Calculated properties

crystal, symmetry, case, method, calculated energy gap [eV], experiment
orthorhombic ditungsten carbide, "Pbcn, no. 60", under biaxial strain of -0.8% in the (001) plane, PBE, 0.00, "unstrained W2C (orthorhombic, Pbcn): band gap 0 eV (metallic, no gap)"